Zr [P6_3/mmc, no. 194], V impurity; optB86b-vdW on r²SCAN geometries (remark: the same calculation in r2SCAN missed its lab check on differences between solutes); equilibrium E_a for diffusion via vacancies, from the ground-state site 2.80 eV